1. Ca2LaInN (space group P4/mmm): r²SCAN+rVV10 states at the Fermi level per eV per atom of its element (Ca 3d) 0.30, states at the Fermi level per eV per atom of its element (La 5d) 0.88, states at the Fermi level per eV per atom of its element (La 4f) 0.049, states at the Fermi level per eV per atom of its element (In 5s) 0.022, states at the Fermi level per eV per atom of its element (In 5p) 1.60, states at the Fermi level per eV per atom of its element (N 2p) 0.047